DFT results

## CdCs₃Te₃ (space group C2/m)
r²SCAN+rVV10 results
bulk elastic modulus: 16 GPa

## Co₁₇Ni₁₂ (space group I4̄3m)
r²SCAN results
bulk elastic modulus: 206 GPa

## low-temperature Al₁₁Mn₄
r²SCAN results
bulk elastic modulus: 92 GPa

## Zr5TcZn4 (space group P4/mmm)
r²SCAN results
bulk elastic modulus: 123 GPa

## HfN₇Ti₆ (space group R3̄)
r²SCAN results
bulk elastic modulus: 284 GPa

## skutterudite Co₂Ge₃S₃
r²SCAN results
bulk elastic modulus: 119 GPa

## Nb₃Pd (space group Cmmm)
r²SCAN results
bulk elastic modulus: 187 GPa

## B₂H₂In₂K₂O₁₈P₄ (space group P1̄)
r²SCAN results
bulk elastic modulus: 60 GPa

## Cu(H₂PO₂)₂ (copper(II) hypophosphite) (space group P2₁/c)
r²SCAN+rVV10 results
bulk elastic modulus: 23 GPa

## C₂ILaO₆ (space group C2/c)
r²SCAN+rVV10 results
bulk elastic modulus: 47 GPa

## ScIr2Al (space group Fm-3m)
r²SCAN results
bulk elastic modulus: 213 GPa

## Cl₆Li₂Tc (space group R3̄)
r²SCAN+rVV10 results
bulk elastic modulus: 19 GPa